Calculations on the monoclinic In2SbAs(010) surface in Cm (6.7 Å film) with DFT (PBEsol) yield a specific surface energy of 0.51 J/m2.

With DFT (PBE), we obtain for cubic HgCd3Te4 in P-43m a formation energy from the elements of -0.38 eV per atom.

Calculations on Ti substituting for Nb in NbC in I4/mmm (under +0.75% of biaxial strain in the (001) plane, 1 in 16) with DFT (PBE) yield a lattice parameter along the a axis of 3.189 Å, a c-axis length of 4.453 Å, a mean dopant-site bond length (CN = 6) of 2.223 Å and a volume change per atom of -0.311 %.

With DFT (PBE), we obtain for the (010) surface of In2GaSb2As in Cm (4.5 Å film) an E_vac − E_CBM of 3.76 eV.

Calculations on rhombohedral Al5Ni2 in R-3m with MACE-MPA-0 (machine-learned potential) yield a mean atomic volume of 14.2 Å3/atom.

With r2SCAN+rVV10, we obtain for the monoclinic MoHfN2O2(110) surface in C2/m (11.2 Å film) (remark: doubtful: it includes the strain energy of another functional's geometry) a specific surface energy of 0.77 J/m2.

Calculations on B20 nickel monosilicide in P213 with MACE-MPA-0 (machine-learned potential) yield a formation energy from the elements of -0.46 eV per atom. In the lab, NiSi (Pnma) shows a formation enthalpy of -89.6 kJ/mol (298 K).

With r2SCAN meta-GGA, we obtain for the cubic TlAs(110) surface in F-43m (13.5 Å film) an E_vac − E_CBM of 4.73 eV.

Calculations on the cubic aluminum phosphide(110) surface (9.7 Å film) with DFT (PBEsol) yield an ionisation energy of 5.73 eV.

With MACE-MPA-0+D3(BJ) (machine-learned potential), we obtain for V_Sb (q = 0) (site 1 of 2) in rhombohedral Al7P3As2Sb2 in R3m (56-atom cell, from the pure elements) a formation enthalpy of 1.86 eV.

With DFT (PBE), we obtain for the cubic Pb3Y(111) surface in Pm-3m (11.3 Å film) (remark: doubtful) a density of states within about 0.2 eV of the Fermi energy of 0.770 states/eV per atom.

Calculations on Sn2Si3Ge5 in Imm2 with DFT (PBEsol) yield a formation energy from the elements of 0.05 eV per atom.

With r2SCAN meta-GGA, we obtain for B_Ni in cubic Al4NiCo3 in Im-3m (1 in 4) a density of states within about 0.4 eV of the Fermi energy of 0.346 states/eV per atom, a spin polarization near E_F of 18.44 %, a net spin magnetic moment per cell of 7.607 μB and a largest single-site spin moment (m_max) of 0.750 μB.

With LAK, we obtain for V_Al (q = 0) (site 2 of 2) in dhcp aluminum (48-atom cell, from the pure elements) (remark: doubtful: it includes the strain energy of another functional's geometry) a formation enthalpy of 0.79 eV.

With PBE+D3(BJ), we obtain for the 2H-gallium antimonide(11-20) surface (6.5 Å film) an ionisation energy of 4.76 eV. In experiments on GaSb (F-43m), the ionisation energy is 4.71 eV (photothreshold).

Calculations on the (100) surface of rutile VO2 in P42/mnm (6.8 Å film) with r2SCAN meta-GGA yield a density of states within about 0.2 eV of the Fermi energy of 0.813 states/eV per atom.

Calculations on As_Te (site 5 of 7) in trigonal GeBi2Sb2Te7 in P3m1 (1 in 21) with rev-vdW-DF2 (remark: doubtful) yield a substitutional energy of 0.89 eV.

With DFT (PBE), we obtain for the (110) surface of zinc-blende SiGe in F-43m (21.8 Å film, hydrogen-capped) a distance between the slab's top and bottom atomic planes, not counting H of 19.76 Å and a closest contact distance among atoms other than hydrogen of 2.409 Å.

With DFT-LDA, we obtain for tetragonal NiCoSi4 in P4/nmm a mean atomic volume of 12.3 Å3/atom.

With DFT (PBEsol), we obtain for trigonal Zr3CN2 in P-3m1 a density of states within about 0.4 eV of the Fermi energy of 0.282 states/eV per atom.

With DFT (PBEsol), we obtain for the rhombohedral NbTaLi2O6(11-20) surface in R-3 (10.3 Å film) a specific surface energy of 1.11 J/m2.

Calculations on HfTiO4 in P21/m with DFT (PBEsol) yield a lattice parameter along the a axis of 6.174 Å, a unit cell dimension b of 3.848 Å and a c-axis length of 9.275 Å.

Calculations on trigonal Mo4S3Se5 in P3m1 with r2SCAN+D3(BJ) yield a computed largest energy gap near the Fermi level of 0.435 eV and a computed energy separation between the highest filled and lowest empty states of 0.435 eV.

With DFT-LDA, we obtain for the orthorhombic NiPdFe(010) surface in Imm2 (7.0 Å film) a computed bandgap energy of 0.00 eV.